DFT results

formula & space group & case & functional & remark & result \\
\hline
diamond cubic elemental silicon & - & ($\mathrm{Sb_{Si}}$ + $\mathrm{C_{Si}}$) complex, charge 0, spin 1/2, about C3v symmetry, nucleus: Sb with 3 Si at 2.57 to 2.58 Å and 1 C at 2.58 Å, part of the defect, 2.58 Å from the atom with the most spin & HSE06 & - & quadrupole coupling eQVzz/h of ¹²¹Sb -102 MHz; field-gradient asymmetry η 0.00; net spin on the atom (in its Voronoi cell) 0.141 electrons; net s spin on the atom (in its PAW sphere) 0.065 electrons; net p spin on the atom (in its PAW sphere) 0.032 electrons; net d spin on the atom (in its PAW sphere) 0.006 electrons \\
wurtzite ZnO & P63mc & Sb on Zn's site, charge +2, spin 1/2, about C3v symmetry, nucleus: Sb with 4 O at 1.99 Å, part of the defect and with the most spin & PBEsol on HSE06 geometries & this charge is never the stable one & quadrupole coupling eQVzz/h of ¹²¹Sb -26.0 MHz; net spin on the atom (in its Voronoi cell) 0.190 electrons \\
beta-trisilicon tetranitride & P6$_{3}$/m, no. 176 & $\mathrm{Sb_{N}}$, charge +1, spin 1/2, on the N site with 3 Si at a mean 1.74 Å, about Cs symmetry, nucleus: Sb with 3 Si at 2.41 to 2.61 Å and 2 N at 2.69 Å, part of the defect and with the most spin & HSE06 & this charge is never the stable one & quadrupole coupling eQVzz/h of ¹²¹Sb -421 MHz; field-gradient asymmetry η 0.33; net spin on the atom (in its Voronoi cell) 0.362 electrons; net s spin on the atom (in its PAW sphere) 0.007 electrons; net p spin on the atom (in its PAW sphere) 0.266 electrons; net d spin on the atom (in its PAW sphere) 0.010 electrons \\
wurtzite gallium mononitride & - & $\mathrm{Sb_{Ga}}$, charge +1, spin 1/2, about C3v symmetry, nucleus: Sb with 4 N at 2.07 to 2.12 Å, part of the defect, 2.12 Å from the atom with the most spin & HSE06 & - & quadrupole coupling eQVzz/h of ¹²¹Sb -11.1 MHz; field-gradient asymmetry η 0.00; net spin on the atom (in its Voronoi cell) 0.194 electrons; net s spin on the atom (in its PAW sphere) 0.212 electrons; net p spin on the atom (in its PAW sphere) -0.045 electrons; net f spin on the atom (in its PAW sphere) 0.031 electrons \\
alpha-Al2O3 & R-3c & Sb on Al's site, charge -3, spin 1/2, about C1 symmetry, nucleus: Sb with 3 O at 2.12 to 2.34 Å, part of the defect and with the most spin & HSE06 & this charge is never the stable one & quadrupole coupling eQVzz/h of ¹²¹Sb 1251 MHz; field-gradient asymmetry η 0.86; net spin on the atom (in its Voronoi cell) 0.412 electrons; net s spin on the atom (in its PAW sphere) -0.001 electrons; net p spin on the atom (in its PAW sphere) 0.316 electrons; net d spin on the atom (in its PAW sphere) 0.021 electrons \\
monoclinic zirconium(IV) oxide & - & $\mathrm{Sb_{Zr}}$, charge 0, spin 1/2, about C1 symmetry, nucleus: Sb with 6 O at 2.01 to 2.30 Å, part of the defect and with the most spin & PBEsol on HSE06 geometries & this charge is never the stable one & quadrupole coupling eQVzz/h of ¹²¹Sb 104 MHz; net spin on the atom (in its Voronoi cell) 0.290 electrons \\
sinoite (disilicon dinitride oxide) & - & $\mathrm{Sb_{Si}}$, charge 0, spin 1/2, about C1 symmetry, nucleus: Sb with 1 O at 1.98 Å and 3 N at 1.99 to 2.02 Å, part of the defect and with the most spin & HSE06 & - & quadrupole coupling eQVzz/h of ¹²¹Sb 178 MHz; field-gradient asymmetry η 0.88; net spin on the atom (in its Voronoi cell) 0.380 electrons; net s spin on the atom (in its PAW sphere) 0.195 electrons; net p spin on the atom (in its PAW sphere) 0.074 electrons; net d spin on the atom (in its PAW sphere) 0.025 electrons \\